| crystal | system | theory | remark | C_Q (e²qQ/h) of ¹⁷O [MHz] |
|---|---|---|---|---|
| melt-quenched amorphous InGaZnO<sub>4</sub> (quench rate 270 K/ps) | O atom (bonded to 1 In and 2 Ga; 3.12 Å from the defect) at interstitial H (charge -1; as a hydroxyl; nearest metals In at 2.5 Å, In at 2.5 Å, In at 2.8 Å, Zn at 2.8 Å and In at 3.0 Å) | LAK on r²SCAN geometries | such values missed their lab check; a learned potential made the glass; metals trap two of the electrons, and in HSE06 such forms are almost never as stable as charge +1 | 6.26 |